Simulation summary

According to DFT-r2SCAN, intermetallic ErCu₄Cd (F-43m, cubic) (remark: metallic, and in good metals electrons carry most of the heat) has a bulk-to-shear modulus ratio of 2.11, a longitudinal speed of sound of 4.42 km s⁻¹, a speed of sound (transverse waves) of 2.38 km s⁻¹, a mean acoustic wave velocity of 2.66 km s⁻¹, a T_Debye of 321 K and a κL,min of 0.84 W/(m·K).
At the DFT-r2SCAN level, intermetallic ScHf₂Co₂ (P4/mbm, tetragonal) shows a volume dependence of the magnetic moment, ∂ln m/∂ln V of 2.40 and a bulk modulus (K) of 119 GPa.
At the r2SCAN+rVV10 level, LiPb2BiO4 (Pmmn) shows a formation energy of -1.4 eV/atom.
According to DFT-HSE06, barium cobalt oxide (Ba₆Co₅O₁₅) (P1, triclinic) has a calculated energy band gap of 2.6 eV.
According to r2SCAN+rVV10, Cl₁₅NPa₆ (Im-3m, cubic) has an unsigned on-site spin magnetic moment (Pa, w/ SOC) of 0.50 Bohr magnetons and a net spin magnetic moment including spin–orbit interaction of 3.76 μB per formula unit.
At the DFT-r2SCAN level, intermetallic Ta₂Co₂Au (P4/mbm, tetragonal) shows a C_abs/V of a small sphere in water (400–700 nm) of 8.9 μm²/μm³ and a C_abs/V of a small sphere in water (700–1350 nm) of 4.6 μm²/μm³.
At the DFT-r2SCAN level, Ir-193 Moessbauer spectrometry of barium strontium iridium nitride (BaSrIr₂N₂) (P-4m2, tetragonal) shows an iridium isomer shift referenced to metallic iridium of 1.87 mm/s.
At the DFT-r2SCAN level, intermetallic NbMn₄In (F-43m, cubic) shows a Nb 4d PDOS at EF (states/eV/Nb atom) of 0.97, a Mn 3d PDOS at EF (states/eV/Mn atom) of 0.80, an In 5s PDOS at EF (states/eV/In atom) of 0.034 and an In 5p PDOS at EF (states/eV/In atom) of 0.39.
At the DFT-r2SCAN level, intermetallic ScPd₃Al₂ (P4/mmm, tetragonal) shows an Al quadrupolar coupling magnitude of 0.840 MHz and a maximum aluminum nuclear quadrupole resonance (NQR) frequency of 0.252 MHz.
According to DFT-r2SCAN, yttrium iridium silicide (YIr₂Si₂) (I4/mmm, tetragonal) has an Y 4d PDOS at EF (states/eV/Y atom) of 0.56, an Ir 5d PDOS at EF (states/eV/Ir atom) of 0.29 and a Si 3p PDOS at EF (states/eV/Si atom) of 0.19.
At the r2SCAN+rVV10 level, potassium thallium silver chloride (K₃Tl₄AgCl₈) (R-3m, rhombohedral) shows a formation energy of -1.5 eV/atom.
At the r2SCAN+U level, lithium cobalt oxide (Li₉Co₇O₁₆) (P-1, triclinic) shows a net spin moment of 0.0 μB per atom.
At the DFT-HSE06 level, lithium uranium oxide (LiU₃O₈) (Amm2, orthorhombic) shows a highest U on-site moment magnitude within atom-centered spheres of 0.89 Bohr magnetons.
At the DFT-r2SCAN level, barium chromium phosphide (BaCr₂P₂) (I4/mmm, tetragonal) shows an unscreened Drude plasma energy of 3.11 eV, a minimum unscreened ħω_p over polarizations of 1.64 eV, a solar absorptance of an opaque sample of 60 %, a daylight transmittance of a 10 nm film of 45 % and an average interband contribution to Im(ε) in the 800–2500 nm range of 16.
At the DFT-r2SCAN level, intermetallic CaMgCu₂ (R-3m, rhombohedral) shows a 3d orbital population per Cu atom (occupied states) of 9.9 and a centroid of the occupied Cu 3d PDOS (EF = 0) of -3.09 eV.
According to DFT-r2SCAN, BaILaO₆ (P312, trigonal) has a r2SCAN band gap without spin-orbit coupling of 2.80 eV.
At the r2SCAN+rVV10 shifted to the HSE06 gap level, AsAuTe (Pca2₁, orthorhombic) shows a calculated onset energy in excess of the band gap Eg of 0.30 eV, a threshold energy for direct absorption of 10 per micrometer of 1.41 eV, an absorption coefficient at 589 nm from direct transitions of 71 per μm and an ideal solar cell efficiency η (thickness L = 0.5 μm, direct absorption) of 18.5 %.
According to DFT-r2SCAN, Ba3BiO6 (P21/c) has a ⟨q_Bader⟩(Ba) of 1.59 e, a ⟨q_Bader⟩(Bi) of 2.57 e and a ⟨q_Bader⟩(O) of -1.22 e.
According to DFT-r2SCAN, intermetallic SrPd₄Al₆ (P-6m2, hexagonal) has a daylight transmittance of a 10 nm film of 33 %, a width of the hyperbolic frequency range of 0.00 eV and an average interband contribution to Im(ε) in the 800–2500 nm range of 54.
According to DFT-r2SCAN, intermetallic Y₄Ni₄In (C2/m, monoclinic) has a ρλ product along the least favorable axis of 29.5 ×10⁻¹⁶ Ω m².
At the DFT-r2SCAN level, Sb-121 Moessbauer spectrometry of copper gold antimonide (CuAuSb₃) (P-6c2, hexagonal) shows an antimony isomer shift referenced to InSb of -3.19 mm/s, a Sb Mössbauer quadrupole coupling constant e²qQ of 4.62 mm/s, a zz component of the Sb electric-field-gradient tensor in its principal axis system of -10.5 ×10²¹ V/m² and an EFG asymmetry parameter η at the Sb site of 0.07.
At the DFT-r2SCAN level, barite (BaO₄S) shows an electron effective mass along b of 0.47 m_e, an electron effective mass along [001] of 0.53 m_e and an effective electron mass in the a direction of 0.53 m_e.
According to DFT-r2SCAN, intermetallic Y₂Zn₂InAl (Cm, monoclinic) has an average volume per atom of 22 Å3/atom.
At the DFT-r2SCAN level, Gd2Be2GeO7 (P-421m) shows a shear elastic modulus of 85.6 GPa, a modulus of elasticity in tension of 219 GPa, a Poisson's ratio ν of 0.28, a D_calc of 6.39 g/cm^3, a bulk modulus (K) of 163 GPa and an elastic anisotropy index Aᵁ of 0.07.